NiIn₃ (P4₂/mnm, #136) by vdW-DF-cx -> density of states N(E) averaged over approximately EF ± 0.4 eV 0.472 states/eV per atom
Ti₂B₃ (C2/c, #15) by PBEsol -> density of states N(E) averaged over approximately EF ± 0.4 eV 0.352 states/eV per atom
LaNi₂In (Pmma, #51), Mg incorporated on the In sublattice (Mg_In), 1 in 8 by LDA -> density of states N(E) averaged over approximately EF ± 0.4 eV 0.692 states/eV per atom
Zr₂Ti₄MoN₇ (P1̄, #2), neutral Ti vacancy (V_Ti) (site 2 of 2), 42-atom cell by LDA -> density of states N(E) averaged over approximately EF ± 0.4 eV 0.397 states/eV per atom
GeSbTe₃, S incorporated on the Te sublattice (S_Te) (next to 1 Ge and 2 Sb) in a sheet, 8.33% S by MS0 -> density of states N(E) averaged over approximately EF ± 0.4 eV 0.506 states/eV per atom
YMnC₂ (P6₃/mmc, #194), neutral C vacancy (V_C), 32-atom cell by r2SCAN+rVV10 -> density of states N(E) averaged over approximately EF ± 0.4 eV 0.333 states/eV per atom, DOS spin polarization near EF 2.63 %, max. atomic spin moment ms 3.049 μB
AgInBi (F4̄3m, #216) by r2SCAN+D3(BJ)-ATM+SOC -> density of states N(E) averaged over approximately EF ± 0.4 eV 0.455 states/eV per atom
PtGaGe (F4̄3m, #216) by r²SCAN -> density of states N(E) averaged over approximately EF ± 0.4 eV 0.290 states/eV per atom
V₃Mo₂Pd (P4/mmm, #123) by MVS -> density of states N(E) averaged over approximately EF ± 0.4 eV 0.964 states/eV per atom
Mg₂HfCu₉ (R3̄m, #166) by HISS -> density of states N(E) averaged over approximately EF ± 0.4 eV 0.384 states/eV per atom
Zr₂Ti₂Se₅Te₃ (P1, #1) by rVV10 -> density of states N(E) averaged over approximately EF ± 0.4 eV 0.409 states/eV per atom
MgNiIn₅ (P4/mmm, #123), neutral Ni vacancy (V_Ni), 28-atom cell by LDA -> density of states N(E) averaged over approximately EF ± 0.4 eV 0.432 states/eV per atom
1T-NbS₂, Ni incorporated on the Nb sublattice (Ni_Nb), 1 in 9 by r2SCAN+rVV10 -> density of states N(E) averaged over approximately EF ± 0.4 eV 0.488 states/eV per atom
MgLa2Ge2 (P4/mbm) by HSE06 -> density of states N(E) averaged over approximately EF ± 0.4 eV 0.268 states/eV per atom
ThSi2-type YSi2 (I41/amd), Ca substituting for Y, 1 in 10 by M06-SX -> density of states N(E) averaged over approximately EF ± 0.4 eV 0.318 states/eV per atom
Ti₂Pt₉Zn (P4/mmm, #123), neutral Pt vacancy (V_Pt) (site 2 of 4), 24-atom cell by HSE06 -> density of states N(E) averaged over approximately EF ± 0.4 eV 0.407 states/eV per atom
Ag₂RhCl₆ (R3̄, #148), neutral Ag vacancy (V_Ag), 36-atom cell by HSE06+D3(BJ) -> density of states N(E) averaged over approximately EF ± 0.4 eV 0.513 states/eV per atom
Pt₅NiP (P4/mmm, #123), Sb incorporated on the P sublattice (Sb_P), 1 in 4 by r²SCAN (remark: not the ground state; doubtful) -> density of states N(E) averaged over approximately EF ± 0.4 eV 1.044 states/eV per atom
Ba3YSb2O9 (P-3m1), neutral Y-on-Ba antisite (site 1 of 2), 30-atom cell by HSEsol (remark: doubtful: the cell's symmetry or starting geometry may have kept it from a lower structure) -> density of states N(E) averaged over approximately EF ± 0.4 eV 0.058 states/eV per atom
Heusler TiCo₂Al, Nb incorporated on the Al sublattice (Nb_Al), 25% Nb by PBEsol -> density of states N(E) averaged over approximately EF ± 0.4 eV 0.849 states/eV per atom, DOS spin polarization near EF 22.07 %, total magnetic moment per cell 5.17 μB, max. atomic spin moment ms 0.701 μB
TiAgAl₃ (P3m1, #156) by OFR2 -> density of states N(E) averaged over approximately EF ± 0.4 eV 0.600 states/eV per atom
MgScAu₄Al₂ (R3̄m, #166), neutral Al-on-Au antisite (Al_Au) (next to 4 Al, 6 Au, 3 Mg and 1 Sc), 32-atom cell by LDA -> density of states N(E) averaged over approximately EF ± 0.4 eV 0.380 states/eV per atom
MgLaSn (I4/mmm, #139) by LDA (remark: doubtful: the average over energy may be far from the value at the Fermi level itself, and can even change the other way) -> density of states N(E) averaged over approximately EF ± 0.4 eV 0.504 states/eV per atom
ZrTiSn (P31m, #157), neutral Ti-on-Zr antisite (Ti_Zr), 27-atom cell by MVS -> density of states N(E) averaged over approximately EF ± 0.4 eV 0.643 states/eV per atom